DFT results

| Formula | Space group | Method | Formation energy from the elements [eV atom⁻¹] |
|---|---|---|---|
| hexagonal YMg₃Ag₂ | No. 191 | r2SCAN | -0.18 |
| trigonal Ba₃ZnNp₂O₉ | No. 164 | r2SCAN | -3.07 |
| monoclinic ordered Zr₀.₇₅Ti₀.₂₅Si | No. 6 | r2SCAN | -0.91 |
| tetragonal Pd₉Cu₂In | No. 123 | r2SCAN | -0.19 |
| orthorhombic La₂YAu₃ | No. 65 | r2SCAN | -0.85 |
| orthorhombic Ca₄CoSn₈ | No. 25 | r2SCAN | -0.40 |
| orthorhombic Y₃NiSn₂ | No. 62 | r2SCAN | -0.77 |
| monoclinic Ca(BF₄)F | No. 15 | r2SCAN | -3.55 |